First-principles data

r2SCAN+rVV10 run on bare Pt(111), reaction [C6H15O3Si]* + Hf(NMe2)4 → NMe2* + [C6H15O3Si]Hf(NMe2)3* (Hf(NMe2)4 = tetrakis(dimethylamido)hafnium) at a full inhibitor layer of trimethoxy(propyl)silane (bound by Si(nPr)(OMe)3 → SiC6H15O3* + ½ H2; 1.8 per nm²), 1.67 nm² cell (remark: an unconfirmed saddle) finished: Bader charge on the reacting Pt atom in the transition state = 0.06 e, Bader charge on the reacting O atom in the transition state = -1.40 e, Bader charge on the reacting Hf atom in the transition state = 2.45 e, Bader charge on the reacting N atom in the transition state = -1.10 e
PBE0-D3(BJ)//ωB97X-D3(BJ) run on dissociative ionization of gaseous PtS by electron impact to give Pt + S⁺ + 2 e⁻ (remark: not checked against measurements; includes a large, rough spin-orbit shift; a ground state's spin is unsure) finished: thermochemical threshold at 0 K = 14.42 eV